According to PET-MAD corrected by r2SCAN, by classical dynamics, Pt2Ge3 in Pnma (temperature: 1200) has a mean linear thermal expansion coefficient from 300 to 1200 K by molecular dynamics with a DFT-corrected potential of 13.3 ×10⁻⁶ K⁻¹.
At the PET-MAD corrected by r2SCAN, by classical dynamics level, La3Ni4P4O2 in I4/mmm (temperature: 1200) shows a mean linear thermal expansion coefficient from 300 to 1200 K by molecular dynamics with a DFT-corrected potential of 12.9 ×10⁻⁶ K⁻¹.